Simulation summary

[LAK on r²SCAN geometries] amorphous In-Zn oxide (In:Zn = 1:3), Zn atom (neighbours O at 1.88, 1.90 and 1.96 Å; nearest metal Zn at 2.58 Å; 2.14 Å from the defect) with the most spin in its sphere at an O vacancy holding one H (charge 0; as H on metal; the missing O was bonded to 1 In and 3 Zn; nearest metals Zn at 1.6 Å, In at 2.1 Å, Zn at 2.1 Å, Zn at 2.1 Å and Zn at 3.1 Å) (remark: not checked against measurements; a learned potential made the glass; it may ionize in a larger cell; the isotropic part lacks core polarization; this form is never the stable one in HSE06): isotropic ⁶⁷Zn hyperfine coupling = 145 MHz, principal ⁶⁷Zn hyperfine value (smallest in size) = 133 MHz, principal ⁶⁷Zn hyperfine value (middle in size) = 136 MHz, principal ⁶⁷Zn hyperfine value (largest in size) = 166 MHz
[r²SCAN+rVV10] SiO2(101) (α-cristobalite, 4.9 single silanols/nm²), band of the Si-O stretch of OH bonded to Si (the higher in wavenumber of 2 such; one mode per cell) at the reacting site after the step O-Hf(C5H5)2Cl* + H2O → O-Hf(C5H5)2(OH)* + HCl (earlier: HfCp2Cl2 binds at O-H and loses Cl as HCl), 1.6 nm² cell (remark: the product may have lower forms): mean length of the stretching bonds = 1.601 Å, Cartesian force constant between the bond's two atoms (along the bond) = 30.2 eV/Å², share of the named motion in the band = 71 %